First-principles data

With DFT (r2SCAN), we obtain for HfTi2N4 (space group Fd-3m) a bulk modulus of 239 GPa.
With r2SCAN+rVV10, we obtain for CaPdF4 (space group I4/mcm) a bulk modulus of 91 GPa.
With DFT (r2SCAN), we obtain for In3Te2 (space group R-3m) a bulk modulus of 24 GPa.
Calculations on HgZnS2 (space group R3m) with r2SCAN+rVV10 yield a bulk modulus of 69 GPa.
Calculations on ZnMoN2 (space group P6_3/mmc) with DFT (r2SCAN) yield a bulk modulus of 276 GPa.
With DFT (r2SCAN), we obtain for Pt7Ga (space group Fm-3m) a bulk modulus of 255 GPa.
With DFT (r2SCAN), we obtain for Nb4AlC2 (space group Cmcm) a bulk modulus of 215 GPa.
With r2SCAN+U, we obtain for CrTiO4(SO4) (space group P1) a bulk modulus of 34 GPa.